First-principles data

crystal	symmetry	system	measured	method	remark	result
La4GePTe2	P2/m	neutral Te-on-Ge antisite, 32-atom cell	-	DFT-PBEsol	-	density of states within about 0.4 eV of the Fermi level 0.391 states/eV per atom
ordered GaP0.875As0.125	P1	neutral Ga-site vacancy (site 2 of 8), 32-atom cell, from the pure elements	-	SevenNet-l3i5+D3(BJ) (machine-learned potential)	-	formation energy 3.06 eV
RbAu2PSe4	I222	Ge substituting for P, 1 in 4	-	DFT (r2SCAN)	-	lattice constant a 6.575 Å; lattice constant b 8.005 Å; lattice constant c 8.859 Å; mean distance from the doped site to its 4 nearest neighbours 2.379 Å; change in volume per atom -1.842 %
ordered Hf0.5Zr1.5Au	P4mm	-	-	DFT (r2SCAN)	-	lattice constant a 3.281 Å; lattice constant c 11.67 Å; density 11.18 g/cm³; mean distance to the nearest neighbour 2.968 Å; shortest distance between two atoms 2.911 Å
Sc4AgAl3	Pmmm	neutral Sc-site vacancy (next to 2 Ag and 6 Al), 32-atom cell, from the pure elements	-	mBEEF	doubtful: it includes the strain energy of another functional's geometry	formation energy 1.23 eV
delafossite PtCoO2	-	W substituting for Pt, 1 in 7	-	DFT (r2SCAN)	-	lattice constant a 2.822 Å; lattice constant c 17.90 Å; mean distance from the doped site to its 2 nearest neighbours 1.968 Å; change in volume per atom 0.592 %
Sc2CoSnO6	R3	S substituting for O (site 1 of 2), 1 in 24	-	DFT-PBEsol	-	substitution energy 3.57 eV
Zr5Sn3P	P6_3/mcm	As substituting for P, 1 in 4	-	PET-MAD-S 1.6 (machine-learned potential)	-	substitution energy 0.68 eV
ZrTaCo2Ni2	Imm2	-	-	hybrid DFT (HSE06)	-	computed band gap 0.00 eV
Bi4Si3O12	I-43d	Re substituting for Bi, 1 in 8	-	SCAN+rVV10	-	substitution energy 3.39 eV
ordered ScTe0.5Se0.5	P6_3/mmc	(11-20) facet, 5.8 Å film	-	DFT (r2SCAN)	-	work function 3.19 eV
CdHg3SeTe3	Amm2	Bi substituting for Hg (next to 1 Se and 3 Te), 1 in 12	-	hybrid DFT (HSE06)	-	computed widest gap near the Fermi level 0.428 eV; computed gap between filled and empty levels 0.000 eV
ZrPbO4	I4_1md	-	-	DFT-PBEsol	doubtful	static dielectric constant 30.1
pyrite-type PdN2	-	As substituting for Pd, 1 in 16	-	PET-MAD-S 1.6 (machine-learned potential)	-	substitution energy 1.42 eV
ZrHgS2	C2/c	(100) facet, 15.5 Å film	-	BLYP	-	work function 4.69 eV
IrZn8	-	(100) film, about 8 Å thick ({110} on the underlying cubic axes), with Cd for the outermost Zn	-	HISS+SOC	doubtful	density of states within about 0.2 eV of the Fermi level 0.281 states/eV per atom
Si6GeSn5	Cm	Bi substituting for Sn (site 3 of 5), 1 in 15	-	DFT (LDA)	-	density of states within about 0.4 eV of the Fermi level 0.175 states/eV per atom
IrCoCuAl	-	(110) film, about 8 Å thick, with Ni for the outermost Al	-	hybrid DFT (HSE06)	doubtful	work function 4.43 eV
HfPtS3Se	Pm	sheet, 1 layer	-	DFT (LDA)	-	mean electron effective mass 0.38 m_e
ZnGa2SnN4	I-4	neutral O interstitial, 40-atom cell	-	hybrid DFT (HSE06)	-	computed widest gap near the Fermi level 1.877 eV; computed gap between filled and empty levels 1.877 eV
HfTe2	P-3m1	neutral F interstitial, under -2.4% of biaxial strain in the (0001) plane, 27-atom cell	-	rev-vdW-DF2	-	largest shift of a host atom 0.286 Å
Mg5MnS6	C2/m	neutral Mg-site vacancy (site 2 of 3), 36-atom cell	-	hybrid DFT (HSE06)	-	computed widest gap near the Fermi level 1.912 eV; computed gap between filled and empty levels 0.803 eV; net spin moment of the cell 13 μB; largest spin moment on one atom 4.570 μB
perovskite SrFeO3	-	-	ordered moment = 2.7 μB (perovskite, for Fe, 77 K, helical spin structure)	DFT (r2SCAN)	-	density of states within about 0.4 eV of the Fermi level 0.164 states/eV per atom; spin polarisation near the Fermi level 10.28 %; largest spin moment on one atom 3.291 μB
Ca2Ru2O7	Fd-3m	Os substituting for Ru, 1 in 8	-	DFT (r2SCAN)	-	spin polarisation near the Fermi level -13.27 %